DFT results

Formula & Space group & Method & Result \\
\hline
Pr2Ru2O7 & Fd-3m & r2SCAN & mean spins with what they induce (Ru) 1.85 μB \\
GeVSe3 & P-1 & r2SCAN+rVV10 & mean spins with what they induce (V) 2 μB \\